Simulation summary

We ran r2SCAN on r2SCAN+rVV10 geometries on the adsorbed product of the step O-H* + Si2Cl6 → O-Si(SiCl3)Cl2* + HCl (SiCl3 = trichlorosilyl) on hydroxylated monoclinic HfO2(-111), with 2.3 terminal OH and 2.3 bridging OH per nm² (coverage 0.76 per nm²) (remark: the product may have lower forms) and found that its adsorption-induced vacuum level shift ΔE_vac (relative to the surface without adsorbate) is 0.94 eV.